First-principles data

[r2SCAN+D3(BJ)-ATM+SOC] Li3Ti3Ir3SnSi2 in Imm2, +0.75% (100) biaxial strain: strain energy per atom = 1.725 meV/atom, avg. in-plane stress (+ = tension) = 2.630 GPa
[DFT-r2SCAN] sodium metaborate (NaBO2) in Cmc21, +3% [010] uniaxial strain: strain energy per atom = 2.270 meV/atom, uniaxial tensile stress (negative in compression) = 2.069 GPa
[DFT-HSE06] TiPt6Pd in P4/mmm, +2% (001) biaxial strain (remark: doubtful): strain energy per atom = 8.854 meV/atom
[DFT (LDA)] LiLa2AuO2Se2 in P-4m2, +2.4% biaxial strain in (001), no Poisson relaxation: strain energy per atom = 12.61 meV/atom, avg. in-plane stress (+ = tension) = 4.556 GPa
[r2SCAN+D4] wurtz-kesterite copper zinc silicon sulfide, -1.5% (001) biaxial strain: strain energy per atom = 4.094 meV/atom, avg. in-plane stress (+ = tension) = -2.472 GPa
[WC] ordered Cs0.5Na0.5MgSb0.25As0.75 in I4mm, -3.6% (001) biaxial strain: strain energy per atom = 15.44 meV/atom, avg. in-plane stress (+ = tension) = -2.433 GPa
[DFT-r2SCAN] BeZn4S4Te in R3m, -2.4% [11-20] uniaxial strain: strain energy per atom = 3.484 meV/atom, uniaxial tensile stress (negative in compression) = -2.336 GPa
[DFT-PBEsol] PbHfO3 in R3m, -1.5% biaxial strain in the (0001) plane: strain energy per atom = 5.921 meV/atom, avg. in-plane stress (+ = tension) = -4.404 GPa